{"compound": "α-cristobalite SiO2(101) with a single-silanol density of 4.9 nm⁻²", "system": "reaction O-AlMe2* + MeOH → O-AlMe(OMe)* + CH4 (co-reactant's ligand exchange; following O-H* + AlMe3 → O-AlMe2* + CH4; the grafted Al is bonded to one O and one OH of the surface), simulation cell of area 1.63 nm²", "method": "r2SCAN+rVV10", "remark": "this method missed its lab check on barriers", "E_act (adsorbed reactants → TS) [eV]": 0.83, "relative energy of the TS (separated reactants = 0) [eV]": -0.21, "reverse barrier from the adsorbed products [eV]": 1.13}
{"compound": "(111) surface of germanium with every outermost atom terminated by a single chlorine atom", "system": "etch step (*Ge)3GeCl + NH3(g) → (*Ge)3Ge(NH2) + HCl(g) (NH3 replacing Cl), in-plane cell area of 1.25 nm²", "method": "rev-vdW-DF2//r2SCAN+rVV10", "remark": "r2SCAN+rVV10 missed its lab check on barriers; other bonds change too", "activation barrier from an intermediate [eV]": 0.82}